{"compound": "Cd2ZnSe2Te", "space_group": "Cm, No. 8", "system": "neutral Se vacancy (next to 2 Cd and 2 Zn), cell size N_atoms = 36", "method": "PBEsol", "mean radial displacement of the defect's first coordination shell (positive outward) [Å]": -0.038, "maximum host-atom displacement Δr_max [Å]": 0.795}
{"compound": "TiMoC", "space_group": "P3m1, No. 156", "system": "neutral Mo on the Ti site, cell size N_atoms = 27", "method": "PBE", "mean radial displacement of the defect's first coordination shell (positive outward) [Å]": 0.018, "maximum host-atom displacement Δr_max [Å]": 0.018}
{"compound": "Mg3ZnSe4", "space_group": "R-3m, No. 166", "system": "neutral Zn vacancy, cell size N_atoms = 32", "method": "PBEsol", "mean radial displacement of the defect's first coordination shell (positive outward) [Å]": 0.048, "maximum host-atom displacement Δr_max [Å]": 0.057}
{"compound": "Li6SbAsO8", "space_group": "P2, No. 3", "system": "neutral Li vacancy (site 3 of 6), cell size N_atoms = 32", "method": "PBEsol", "mean radial displacement of the defect's first coordination shell (positive outward) [Å]": 0.062, "maximum host-atom displacement Δr_max [Å]": 0.085}